crystal; space group; system; theory; remark; effective vibrational energy ħΩ of the charge 0 state along the 0/-1 configuration coordinate [meV]; Huang-Rhys parameter for charge state -1, from the relaxed geometry of charge state 0; effective vibrational energy ħΩ of the charge -1 state along the 0/-1 configuration coordinate [meV]; 0 K emission peak width (FWHM) for capture of a CBM electron by the 0 charge state [eV]
quartz (silicon(IV) oxide); P3_221, #154; substitutional Al on the Si site neighboring substitutional C on the Si site (Al_Si–C_Si), net spin moment: 1 μB for charge 0, 0 μB for charge -1; r2SCAN; "one vibration describes it poorly; such values missed their lab check"; 29; 34; 64; 0.53